Crystal; Symmetry; Functional; Result
DySI; Pmmn; r²SCAN+rVV10; "phonon cut-off frequency ν_max 341 cm^-1; highest Γ-point LO phonon wavenumber 337 cm^-1; mean vibrational frequency 141 cm^-1; ΘD from the first moment of the phonon DOS 271 K; largest frequency gap in the phonon band structure 39 cm^-1; zero-point vibrational energy 26.3 meV atom⁻¹"
Gd2V2O7; P-1; r²SCAN+U; calculated band gap 1.11 eV